At the PBE0-D3(BJ)/SMD//B3LYP-D4 level, the Si–O bond-breaking step in the wet etching of SiO2 (modeled by the SiF3-OSiH3 cluster) by aqueous HF with HCl (3 further explicit waters, etchant at 1 mol/L, its parts already together, associative path) (remark: this method missed its lab check) shows a Gibbs energy of the product complex relative to the separated reactants (25 °C) of 30.3 kJ/mol.
According to PBE0-D3(BJ)/SMD//B3LYP-D4, the aqueous reaction Ti(OH)3-OSi(OH)3 + H3PO4 (Ti–O cleavage, Ti silicate cluster model) (3 further explicit waters, etchant at 1 mol/L, a path on which the metal first binds the new group) (remark: this method missed its lab check; includes the metal's uptake of water; the metal may hold too few waters; forms with a further bridge, which can be much lower, were left out) has a Gibbs energy of the product complex relative to the separated reactants (25 °C) of -10.7 kJ/mol.
At the r2SCAN-D4/SMD//B3LYP-D4 level, the cleavage of the Si–O bond by HF in water for the Si(OSiH3)(OH)F-OSiH3 cluster model of SiO2 (3 further explicit waters, etchant at 1 mol/L, associative path) (remark: this method missed its lab check) shows a Gibbs energy of the product complex relative to the separated reactants (25 °C) of 17.7 kJ/mol.
According to ωB97M-V/SMD//B3LYP-D4, the oxidation of the Ge–Ge bond in the Ge model cluster GeF3-GeH3 by aqueous H2O2 (3 further explicit waters, etchant at 1 mol/L, multistep oxidation) (remark: this method missed its lab check) has a Gibbs energy of the product complex relative to the separated reactants (25 °C) of -369.2 kJ/mol.
At the PBE0-D3(BJ)/SMD//B3LYP-D4 level, water attack facilitated by H3PO4(aq) on the SiN_x model cluster Si(NHSiH3)2(NH2)-NHSiH3 with rupture of the Si–N bond (3 further explicit waters, etchant at 1 mol/L, associative path) (remark: this method missed its lab check) shows a Gibbs energy of the product complex relative to the separated reactants (25 °C) of -42.2 kJ/mol.